DFT results

| Crystal | Case | Theory | Remark | Result |
|---|---|---|---|---|
| a-SiO<sub>2</sub> with an OH site density of 4.1 sites/nm² | tricarbonyl(1,3-cyclohexadiene)ruthenium adsorbed on a full inhibitor layer of trimethoxy(propyl)silane (bound by Si(nPr)(OMe)3 + H* → SiC5H13O2* + CH4O; 2.8 per nm²), less one molecule per cell,, 1.45 nm² cell, gas at 10 Pa | transition-state theory on r2SCAN+rVV10 | not checked against measurements; one patch of a glass that a learned potential made; the slab has a lower form; with estimated vibrations | log10(equilibrium coverage) of the molecularly adsorbed species at 250 °C, as a fraction of sites and with reactions neglected -8.1 |
| InGaZnO<sub>4</sub> (amorphous, low density, 4.75 g/cm³) | O atom (bonded to 1 Ga and 3 Zn at 1.84 to 2.07 Å), defect-free, quenched sample 3 | r2SCAN with semicore states | such values missed their lab check; a learned potential made the glass | oxygen-17 quadrupolar coupling C_Q 2.95 MHz |
| bare (0001) face of ruthenium | reaction C4H9S* + H2 → BuSH + H* at a full inhibitor layer of butanethiol (bound by BuSH → C4H9S* + ½ H2; 5.7 per nm²), 1.57 nm² cell, gas at 10 Pa | transition-state theory on r2SCAN+rVV10 | this method missed its lab check on layers' densities and losses | Arrhenius desorption energy E<sub>des</sub> of the gaseous product, T = 250 °C 1.02 eV; log10 of the prefactor of desorption of the gaseous product in s⁻¹ at 250 °C 19.0; base-10 logarithm of the product desorption rate constant in s⁻¹ at 250 °C 9.1 |
| a-HfO<sub>2</sub> with an OH site density of 6.7 sites/nm² | reaction O-[C3H9Si]* + Hf(NMe2)4 → O-Hf(NMe2)3* + [C3H9Si]NMe2 (Hf(NMe2)4 = tetrakis(dimethylamido)hafnium) at a full inhibitor layer of methoxytrimethylsilane (bound by SiMe3(OMe) + H* → SiC3H9* + CH4O; 2.5 per nm²), less one molecule per cell,, 1.19 nm² cell, gas at 10 Pa | transition-state theory on ωB97M-V//r2SCAN+rVV10 | not checked against measurements; one patch of a glass that a learned potential made; with estimated vibrations | log10 of net reaction events per site per second at 150 °C, disregarding competing reactions -11.8; log10 of net reaction events per site per second at 250 °C, disregarding competing reactions -11.0; log10 of net reaction events per site per second at 350 °C, disregarding competing reactions -10.5 |